Q: What does PET-OMAD-S (machine-learned potential) give for monoclinic lead metastannate (space group #12) (at 6 GPa)?
A: The enthalpy relative to the Fd$\bar{3}$m phase is -79.29 meV per atom.